Calculated properties

Compound & Space group & Case & Theory & Remark & IP [eV] \\
\hline
RbKCl2 & P4/mmm & (110) surface, 9.8 Å film & DFT-PBE & - & 6.1 \\
rhombohedral As3 In5 P2 (11-20) & R3m & 4.2 Å thick film & DFT-PBEsol & - & 5.2 \\
β-TaNO (001) & P2$_{1}$/c & 5.1 Å thick film & PBE0@PBE & - & 8.0 \\
rhombohedral Mg1 O2 Zn1 (11-20) & R3m & 9.7 Å thick film & RPBE & - & 5.4 \\
orthorhombic In3 P1 Sb2 (010) & Imm2 & 20.1 Å thick film & PBE+D3(BJ) & - & 4.5 \\
Ge1 S1 Se3 Sn1 & - & sheet & DFT-PBEsol & doubtful & 5.7 \\
lanthanum trichloride & - & (0001) film, t ≈ 9 Å, outermost Cl atoms replaced with I & rev-vdW-DF2 & - & 6.2 \\
orthorhombic As4 Sr3 (010) & Fdd2 & 4.4 Å thick film & DFT-PBEsol & - & 3.4 \\
chalcopyrite silver gallium diselenide (110) & I-42d & 6.3 Å thick film & PBEsol+D3 & - & 5.7 \\
trigonal Ag1 P2 S6 Sc1 & P-31c & sheet, 1L & DFT-r2SCAN & - & 6.4 \\
orthorhombic Ge1 Si3 (110) & Cmcm & slab thickness 12.7 Å, H-passivated & DFT-r2SCAN & - & 4.8 \\
trigonal Cd1 O2 Zn1 (11-20) & P3m1 & 13.5 Å thick film & DFT-r2SCAN & - & 5.7 \\